GGA-PBEsol gives a 6-atom Zn cluster on bare β-Mo2N(001) (unreacted with the surface) (remark: the same calculation in r2SCAN+rVV10 missed its lab check) a heaped or upright minus flat-lying energy difference of 1.17 eV. ωB97M-V/SMD//B3LYP-D4 gives cleavage of the Si-N bond of SiF$_3$-N(SiH$_3$)$_2$, a cluster model of Si3N4, by ethanoic acid in aqueous solution (with 3 extra explicit water molecules and 1 M etchant, via an associative route) (remark: this method missed its lab check) an electronic energy of the reactant complex relative to the isolated reactants of -29.1 kJ/mol, an electronic energy of the first intermediate (adduct) relative to the separated reactants of -52.4 kJ/mol, an electronic energy of the hydrogen-transfer transition state (TS2) referenced to the infinitely separated reactants of -51.5 kJ/mol, an electronic energy of the addition intermediate Int2 relative to the separated-reactant asymptote of -58.6 kJ/mol, a ΔE‡ of TS3 for 2 H transfers, measured from the separated reactants of -13.4 kJ/mol and a relative electronic energy of intermediate 3 (adduct, separated reactants as zero) of -56.2 kJ/mol. r2SCAN with semicore states gives an O atom (bonded to 4 In at 2.16 to 2.27 Å) in amorphous In-Ga oxide (In:Ga = 1:1) (defect-free, quenched sample 8) (remark: such values missed their lab check; a learned potential made the glass) a C_Q (e²qQ/h) of ¹⁷O of 2.68 MHz. rev-vdW-DF2 predicts that the reaction Co(iPr-amd)2* → Co(CH3CH(CH3)NC(CH3)NC(CH3)CH3)(iPr-amd)* + H* on Co/Si-terminated CoSi(100) precovered with 10.2 H per nm² (1.56 nm² cell, iPr-amd: N,N'-diisopropylacetamidinate) (remark: the barrier may be far too high, as the path may not begin at the reactant's lowest pose) has a d$_{TS}$(C-H), breaking bond of 1.57 Å, a magnitude of the imaginary frequency at the transition state in the rigid-slab approximation of 566 1/cm, a transition-state net Bader charge of the adsorbate of -1.43 e and a zero-point vibrational energy correction to the forward reaction barrier of -0.18 eV. r2SCAN with a full core hole gives an O atom (of a hydroxyl; neighbours Zn at 1.92 Å (which has 4 O), Zn at 2.03 Å (5 O), Zn at 2.15 Å (4 O); H at 0.973 Å; 0.97 Å from the defect) at interstitial H (charge +1; as a hydroxyl; nearest metals Zn at 2.4 Å, Zn at 2.5 Å, Zn at 2.7 Å, Zn at 2.8 Å and Ga at 3.1 Å) in a-InGaZnO (In:Ga:Zn = 3:1:2) (broadening width 1 eV, energies corrected to reproduce the experimental peak in ZnO) (remark: not checked against measurements; a learned potential made the glass) an O K-edge XAS peak cross-section (1st of 2 peaks) of 1.78 Mb and an oxygen K-edge photoabsorption cross section at peak 2 of 2 of 0.64 Mb. r2SCAN+rVV10 gives the reaction Si-C + HBr → Si-Br + H-C of one molecule with one Si-C bond in SiCO glass without hydrogen (carbon content 9 at.%, represented by Si$_{42}$C$_{10}$O$_{64}$) (at one 1.97 Å bond picked for a low transition state, with the attacked Si bonded to 2 O and 2 C, and the leaving C to 4 Si at angles of 84°, 104° and 129° to the bond, with the molecule beside it, before it reacts) (remark: the glass is a bond-switching model) a Si–C distance (attacked atom to leaving atom) of 1.98 Å, a distance between the attacked Si and the Br of the molecule of 4.00 Å, a Br(molecule)–H(transferred) distance of 1.43 Å and a r(leaving C···transferred H) of 4.09 Å. GGA-PBEsol gives wurtzite AlN with Li on 8.33% of the cation sites and Hf on 16.7% of the cation sites (stress-free, one quasi-random Al36Hf8Li4N48 cell, uniform polarization reversal through the layered hexagonal structure) (remark: the same calculation in r2SCAN+rVV10 missed its lab check; real films switch at far lower fields) a forward intrinsic coercive field (maximum-slope estimate from the switching path) of 10.8 MV/cm and a backward-switching intrinsic E$_c$, from the steepest gradient of the energy–polarization path of 12.0 MV/cm. DD-PBE0 on HSE06 geometries predicts that the $\mathrm{Ti_{Hf}}$–$\mathrm{Zr_{Hf}}$ center in o-HfO$_2$ (Pca2$_1$) (charge -2, spin 1, about C1 symmetry, nucleus: Hf with 7 O at 2.06 to 2.28 Å, 3.51 Å from the atom with the most spin) (remark: hardly checked against measurements for such a metal; the electron may be partly the host's own; the isotropic part lacks core polarization) has an isotropic component of the ¹⁷⁷Hf hyperfine tensor of 2.88 MHz and a ¹⁷⁷Hf dipolar HFC A$_{dip}$ (A∥ = A$_{iso}$ + 2A_dip) of 0.13 MHz. r²SCAN gives Er on Si's site in Si2CN4 (Aea2) a N$_{unpaired}$ (excluding 4f, q = +3) of 0.0, a N$_{unpaired}$ (excluding 4f, q = 0) of 1 and a N$_{unpaired}$ (excluding 4f, q = -1) of 0.0. CCSD(T)//ωB97X-D3(BJ) gives gaseous CuCl(NMe3) (name: chloro(trimethylamine)copper) (remark: not checked against measurements; the ion is at best metastable) an anion VDE (anion is a weakly bound complex of fragments) of 1.62 eV. r²SCAN predicts that an O atom (bonded to 1 In, 1 Ga and 1 Zn; 3.77 Å from the defect) at interstitial H (charge -1; as H on metal; nearest metals Ga at 1.6 Å, Zn at 2.3 Å, Zn at 2.4 Å, Ga at 2.7 Å and Zn at 3.1 Å) in a-InGaZnO (In:Ga:Zn = 1:3:2) (remark: such values missed their lab check; a learned potential made the glass; usually not the lowest form at this charge) has a C_Q (e²qQ/h) of ¹⁷O of 6.41 MHz and a η$_Q$ of 0.18. PBEsol on HSE06 geometries gives the point defect $\mathrm{Ta_{Hf}}$ in HfZrO$_4$ (Pc) (polar orthorhombic phase, Hf and Zr in alternate (001) planes, charge -1, spin 1, about C1 symmetry, nucleus: O with 2 Zr at 2.03 to 2.17 Å and 1 Hf at 2.10 Å, 3.57 Å from the atom with the most spin) a ¹⁷O isotropic hyperfine coupling constant of -5.25 MHz, a ¹⁷O dipolar hyperfine coupling T (A∥ = a$_{iso}$ + 2T) of -1.05 MHz, an e²qQ/h for ¹⁷O of 1.21 MHz and a net spin within the atom's Voronoi cell of 0.029 electrons. harmonic transition-state theory on r2SCAN+rVV10//rev-vdW-DF2 predicts that the reaction SiHCl$_3$* → SiHCl$_2$* + Cl* on Si-terminated NbSi$_2$(10$\bar{1}$2) precovered with 9.1 Cl per nm² (1.53 nm² of surface per periodic cell) (remark: the same calculation in rev-vdW-DF2 missed its lab check on clean surfaces' barriers; the layer has a lower arrangement that the search missed; the surface itself rearranges; counts from the reactant's rearranged layer; the top may be too high, as its layer is in a higher form than the reactant's; the search may have missed a lower arrangement of the layer; may include a further rebuilding of the surface) has a log10 of the reactive sticking coefficient at 300 °C, neglecting site blocking by the layer of -21.2. r2SCAN+rVV10 predicts that a surface O atom (bonded to 3 Y, and to C of the adsorbate; 0.3 Å below the adsorbate-free surface's top heavy atom) beside intact adsorbed HCOOH on bixbyite Y$_2$O$_3$ exposing an adsorbate-free (111) plane (surface coverage 0.52 nm⁻²) (remark: at best metastable, as a reacted form is lower) has an O-Y bond length (min) of 2.30 Å, a largest bonded O–Y distance of 2.42 Å and a substrate–adsorbate bond distance d(O–C) of 1.42 Å. LAK on r2SCAN geometries predicts that V-doped 3C-SiC (F-43m, 7.6×10²⁰ cm⁻³, 1.56% of Si sites substituted) (periodic impurity array (q = 0), undoped r2SCAN latt. params., site sym. -42m, w/o SOC) (remark: not checked against measurements; another form is close in energy, and other methods may prefer it) has a calculated average energy above E$_v$ of the dopant-induced gap band in the majority-spin channel of 1.20 eV, a calculated E$_{bottom}$(in-gap impurity band, majority spin) − E$_V$ of 1.14 eV, a calculated top of the majority-spin in-gap impurity band relative to the VBM of 1.25 eV, an occupancy of the majority-spin in-gap impurity band of 100 %, a weight of the majority-spin in-gap impurity states on the V site of 82 % and a total projected weight on V's neighbors of the in-gap impurity states in the majority spin channel of 4 %. rev-vdW-DF2 gives the band of the Ru-C stretch of CH2 bonded to C and Ru (mixed with the skeletal bend at C bonded to three C and Ru; 2 modes per cell) at the reacting site after the step O-H* + Ru(EtCp)(dmpd) → O-Ru(dmpd)* + EtCpH (dmpd = 2,4-dimethylpentadienyl) on α-cristobalite SiO2(101) with 4.9 single silanols per nm² (1.6 nm² cell) (remark: the product may have lower forms) an average length of the stretching bonds of 2.108 Å. rev-vdW-DF2 gives Ru(acac)2(CO)$_2$(ads) → Ru(CH$_3$C(O)CHC(CH$_2$)O)(acac)(CO)$_2$(ads) + H(ads) on O-precovered Ru(10$\bar{1}$5) (5.9 O/nm²) (1.69 nm² cell, acac: acetylacetonate) (remark: this method missed its lab check on clean surfaces' barriers; the layer rearranges into a higher form than its reference, and a lower one may exist; the search may have missed a lower arrangement of the layer; it binds differently on the clean surface) a TS energy shift, covered minus clean surface, gas-referenced of 2.15 eV. HSE gives the $\mathrm{Cu_{Zn}}$–$\mathrm{V_{Zn}}$ center in wurtzite ZnO (total magnetic moment 4 μB for q = +1 and 3 μB for q = 0) (remark: the spin is unsure; such energies were too low in their lab check) a photon energy of vertical emission on electron capture at charge +1, if radiative of 1.44 eV and a vertical optical ionization energy, hole to the valence band, initial charge state +1 of 1.11 eV. r²SCAN predicts that Ti on Mo's site next to interstitial H in 2H-MoS2 (P63/mmc) (2H polytype, at the measured lattice, charge -1) (remark: such values missed their lab check, which had only other elements) has an initial-state S 2p core-level binding energy shift relative to the pristine crystal for an atom 3.9 Å from the defect center (higher value of 2 inequivalent site types at that distance) of -0.31 eV, an initial-state contribution to the S 2p XPS binding-energy shift from the pristine crystal, averaged over 2 atoms 4.0 Å from the defect centre of -0.05 eV and an initial-state contribution to the Mo 3d XPS binding-energy shift from the pristine crystal, averaged over 2 atoms 4.3 Å from the defect centre of -0.61 eV. rev-vdW-DF2 gives SiH$_2$Cl$_2$* dissociating to SiHCl$_2$* and H* on δ-Ni$_2$Si(100) (b < a < c), Ni-terminated and precovered with 22.9 Ni/nm² (1.05 nm² of surface per periodic cell) (remark: this method missed its lab check on clean surfaces' barriers; the saddle is mainly another motion than the bond's breaking) a reverse reaction barrier with respect to separately adsorbed products of 2.03 eV and an E$_{TS}$ relative to the gas-phase reactant of -0.93 eV. HISS gives a substitutional Mn impurity in C (Fd-3m) (net magnetization 2 μB (q = +1), 1 μB (q = 0)) (remark: such values missed their lab check) a photon energy of vertical emission on electron capture at charge +1, if radiative of 4.34 eV, a vertical photoionization energy for electron emission from charge state 0 of 4.45 eV, a photon energy of vertical emission on hole capture at charge 0, if radiative of 1.57 eV and a vertical optical ionization energy, hole to the valence band, initial charge state +1 of 1.68 eV. RPBE//rev-vdW-DF2 predicts that the elementary step (CH3)2NNH2* → CH3N(CH2)NH2* + H* on PF3-covered Rh(111) with 3.0 preadsorbed PF3 per nm² (periodic surface cell of 1.01 square nanometres) (remark: the barrier may be too high, as the path starts above the reactants' lowest state; the layer rearranges into a higher form than its reference, and a lower one may exist; any barrier to entering the layer is left out) has an E$_{TS}$ relative to the gas-phase reactant of 1.00 eV. r2SCAN ΔSCF on r2SCAN+rVV10 geometries predicts that a Cl atom (bonded to Zr; accepting an H bond from N; one of 4 alike) of intact adsorbed ZrCl4 on TiN(111) with a complete NH monolayer at the would-be N positions (surface coverage 1.08 nm⁻²) (remark: its lab check passed, but had no case like this; an idealized termination) has a BE(Cl 2p3/2) relative to the Fermi edge with single-line experimental calibration of 197.94 eV. r²SCAN gives a Ga atom (bonded to 4 O; 3.02 Å from the defect) at interstitial H (charge +1; as a hydroxyl; nearest metals Ga at 2.4 Å, Ga at 2.4 Å, Ga at 2.8 Å, Ga at 3.0 Å and Ga at 3.1 Å) in amorphous Ga-Zn oxide (Ga:Zn = 5:1) (remark: not checked against measurements; a learned potential made the glass; without the cell's charged background, about 0.2 eV higher per unit of positive charge; with the core hole its sign may differ) a Ga 1s binding energy shift in the initial-state approximation, relative to the Ga mean in the pristine film of -0.25 eV and a change in the atom's initial-state Ga 1s binding energy on introducing the defect of 0.15 eV.